LaKSiS₄ (P2₁) by HSE06 hybrid DFT → calculated minimum direct energy gap 3.82 eV
wolframite-type manganese(II) molybdate(110) slab (P2/c) by r²SCAN+U+rVV10 → surface energy γ 0.9 J m-2
In₂Ca₃O₆ (Pmc2₁) by HSE06 with spin-orbit coupling → calculated electronic band gap 3.8 eV
Mn12Fe17 (I-43m) by r2SCAN meta-GGA → max. atomic moment 3.05 μB, spontaneous magnetization 1.49 T, absolute spin polarisation at the Fermi level 37 %, magnetic energy difference ΔE = E_other − E_FM (lowest-energy other order) -98 meV per magnetic atom